Compound	System	Functional	Remark	Result
sphalerite-structure AlN:(Mg,Hf) with 16.7 at.% Mg and 16.7 at.% Hf relative to all cations	fully relaxed Al₃₂Mg₈Hf₈N₄₈ supercell, one special quasi-random structure	r2SCAN meta-GGA	not checked against measurements	unit-cell edge length a 4.519 Å
wurtzite AlN with Er on 16.7% of the cation sites	stress-free, one quasi-random Al40Er8N48 cell	HSE06 hybrid DFT	not checked against measurements	unit-cell edge length a 3.222 Å; lattice parameter c 5.065 Å